Computed values

compound & case & functional & remark & result \\
\hline
an adlayer of CH3O on Si/Ti-terminated C54-TiSi2(131) (axes a < b < c) & 1.11 nm² cell & rev-vdW-DF2 & not checked against measurements; the surface itself rearranges & adsorbate formation energy, averaged over all adsorbates at 8.1/nm², with respect to CH$_{4}$(g), H$_{2}$O(g) and H$_{2}$(g) -0.07 eV \\
adlayer of Cp on Si-terminated TiSi(210) (axes b < c < a) & 1.95 nm² surface supercell & RPBE//rev-vdW-DF2 & not checked against measurements; a forced packing, past saturation & average formation energy per adsorbate at a coverage of 4.6 nm⁻², relative to gas-phase CH$_{4}$ and H$_{2}$ 7.47 eV \\
an adlayer of CHC on Mo(321) & 1.11 nm² cell & r2SCAN+rVV10//rev-vdW-DF2 & the surface itself rearranges; a forced packing, past saturation & average formation energy per adsorbate at a coverage of 12.6 nm⁻², relative to gas-phase CH$_{4}$ and H$_{2}$ 3.11 eV \\
surface-bound SiCl on the (111) facet of nickel & 0.85 nm² surface supercell & RPBE//rev-vdW-DF2 & not checked against measurements & adsorbate formation energy, averaged over all adsorbates at 1.2/nm², with respect to SiH$_{4}$(g), HCl(g) and H$_{2}$(g) -1.66 eV; adsorbate formation energy, averaged over all adsorbates at 3.5/nm², with respect to SiH$_{4}$(g), HCl(g) and H$_{2}$(g) -1.62 eV; adsorbate formation energy, averaged over all adsorbates at 4.7/nm², with respect to SiH$_{4}$(g), HCl(g) and H$_{2}$(g) -1.59 eV; adsorbate formation energy, averaged over all adsorbates at 5.9/nm², with respect to SiH$_{4}$(g), HCl(g) and H$_{2}$(g) -1.58 eV; adsorbate formation energy, averaged over all adsorbates at 7.1/nm², with respect to SiH$_{4}$(g), HCl(g) and H$_{2}$(g) -1.48 eV; adsorbate formation energy, averaged over all adsorbates at 8.3/nm², with respect to SiH$_{4}$(g), HCl(g) and H$_{2}$(g) -1.41 eV \\
an adlayer of atomic H on Al/Cu-terminated θ-CuAl2(101) & 1.41 nm² cell & r2SCAN+rVV10//rev-vdW-DF2 & not checked against measurements; lies above a mixture of thinner and denser layers in rev-vdW-DF2 & mean reaction energy per adsorbate for forming the adlayer from H$_{2}$(g), at 8.5 nm⁻² -0.26 eV \\
O-covered Ru(10$\bar{1}$5) surface (atomic O adlayer) & 1.35 nm² surface supercell & rev-vdW-DF2 & - & mean reaction energy per adsorbate for forming the adlayer from O$_{2}$(g), at 14.8 nm⁻² -2.22 eV; mean reaction energy per adsorbate for forming the adlayer from O$_{2}$(g), at 17.7 nm⁻² -2.03 eV \\
surface-bound CH$_{3}$C on the (111) facet of platinum & 1.29 nm² surface supercell & RPBE//rev-vdW-DF2 & a forced packing, past saturation & average formation energy per adsorbate at a coverage of 14.8 nm⁻², relative to gas-phase CH$_{4}$ and H$_{2}$ 4.89 eV \\
adlayer of NH$_{2}$ on Si-terminated PtSi(011) (axes b < a < c) & 1.58 nm² surface supercell & rev-vdW-DF2 & not checked against measurements & average formation energy per adsorbate at a coverage of 0.6 nm⁻², relative to gas-phase NH$_{3}$ and H$_{2}$ -1.15 eV; average formation energy per adsorbate at a coverage of 2.5 nm⁻², relative to gas-phase NH$_{3}$ and H$_{2}$ -1.16 eV; average formation energy per adsorbate at a coverage of 5.1 nm⁻², relative to gas-phase NH$_{3}$ and H$_{2}$ -1.17 eV \\
layer of atomically adsorbed fluorine on the (110) face of tetragonal MoSi$_{2}$ terminated by molybdenum and silicon & 1.25 nm² surface supercell & RPBE//rev-vdW-DF2 & not checked against measurements; at best metastable in rev-vdW-DF2 & mean reaction energy per adsorbate for forming the adlayer from F$_{2}$(g), at 16.8 nm⁻² -2.77 eV \\
CH$_{2}$CHCH$_{2}$ adlayer on the Ni/Si-terminated NiSi(010) surface (b < a < c) & 1.16 nm² surface supercell & r2SCAN+rVV10//rev-vdW-DF2 & not checked against measurements & average formation energy per adsorbate at a coverage of 0.9 nm⁻², relative to gas-phase CH$_{4}$ and H$_{2}$ 1.55 eV; average formation energy per adsorbate at a coverage of 2.6 nm⁻², relative to gas-phase CH$_{4}$ and H$_{2}$ 1.68 eV; average formation energy per adsorbate at a coverage of 3.5 nm⁻², relative to gas-phase CH$_{4}$ and H$_{2}$ 1.93 eV; average formation energy per adsorbate at a coverage of 4.3 nm⁻², relative to gas-phase CH$_{4}$ and H$_{2}$ 2.13 eV; average formation energy per adsorbate at a coverage of 5.2 nm⁻², relative to gas-phase CH$_{4}$ and H$_{2}$ 2.48 eV; average formation energy per adsorbate at a coverage of 6.9 nm⁻², relative to gas-phase CH$_{4}$ and H$_{2}$ 3.12 eV \\
surface-bound SiF on the (211) facet of rhodium & 1.07 nm² surface supercell & RPBE//rev-vdW-DF2 & the surface itself rearranges & adsorbate formation energy, averaged over all adsorbates at 12.2/nm², with respect to HF(g), SiH$_{4}$(g) and H$_{2}$(g) -2.25 eV \\
SiH adlayer on the Si-terminated ZrSi$_{2}$(021) surface (c < a < b) & 0.92 nm² surface supercell & optB88-vdW//rev-vdW-DF2 & not checked against measurements & average formation energy per adsorbate at a coverage of 1.1 nm⁻², relative to gas-phase SiH$_{4}$ and H$_{2}$ -0.65 eV; average formation energy per adsorbate at a coverage of 6.6 nm⁻², relative to gas-phase SiH$_{4}$ and H$_{2}$ -0.49 eV; average formation energy per adsorbate at a coverage of 8.7 nm⁻², relative to gas-phase SiH$_{4}$ and H$_{2}$ -0.36 eV; average formation energy per adsorbate at a coverage of 10.9 nm⁻², relative to gas-phase SiH$_{4}$ and H$_{2}$ -0.23 eV \\
O-covered NiSi$_{2}$(111) surface with Si termination (atomic O adlayer) & 1.15 nm² surface supercell & optB88-vdW//rev-vdW-DF2 & not checked against measurements; the surface itself rearranges; lies above a mixture of thinner and denser layers in rev-vdW-DF2; may be far too high, as forms that rebuild the surface were set aside & mean reaction energy per adsorbate for forming the adlayer from O$_{2}$(g), at 10.4 nm⁻² -2.98 eV \\
adsorbate layer of CH$_{3}$C on Mo$_{5}$Si$_{3}$(110) with Si termination & 1.01 nm² surface supercell & rev-vdW-DF2 & not checked against measurements & average formation energy per adsorbate at a coverage of 9.9 nm⁻², relative to gas-phase CH$_{4}$ and H$_{2}$ 2.18 eV \\
Al(CH$_{3}$) adlayer on the Al/Co-terminated CoAl(110) surface & 0.91 nm² surface supercell & r2SCAN+rVV10//rev-vdW-DF2 & not checked against measurements; the program warned about an electronic state; the slab's lower magnetic state isn't used & average formation energy per adsorbate with respect to solid Al, CH$_{4}$ gas and H$_{2}$ gas, 5.5 adsorbates/nm² -1.10 eV \\
layer of I adatoms on the N-terminated ε-TaN(10$\bar{1}$1) surface & 1.12 nm² surface supercell & r2SCAN+rVV10//rev-vdW-DF2 & not checked against measurements & mean reaction energy per adsorbate for forming the adlayer from I2(g), at 0.9 nm⁻² -2.94 eV; mean reaction energy per adsorbate for forming the adlayer from I2(g), at 1.8 nm⁻² -2.98 eV; mean reaction energy per adsorbate for forming the adlayer from I2(g), at 2.7 nm⁻² -2.97 eV; mean reaction energy per adsorbate for forming the adlayer from I2(g), at 3.6 nm⁻² -2.98 eV; mean reaction energy per adsorbate for forming the adlayer from I2(g), at 4.5 nm⁻² -2.64 eV; mean reaction energy per adsorbate for forming the adlayer from I2(g), at 5.4 nm⁻² -2.42 eV \\